DFT results

hexagonal La$_{2}$O$_{3}$, hafnium substitutional on lanthanum complexed with a nitrogen substitutional on oxygen, charge +1, spin 1/2, on the O site with 6 La at a mean 2.73 Å, about C1 symmetry, nucleus: La with 6 O at 2.35 to 2.75 Å and 1 N at 2.82 Å, 2.82 Å from the atom with the most spin by HSE06 (remark: this charge is never the stable one; the isotropic part lacks core polarization) → A$_{iso}$(¹³⁹La) 16.2 MHz, axial component T of the ¹³⁹La A-tensor (A∥ = a$_{iso}$ + 2T) 13.9 MHz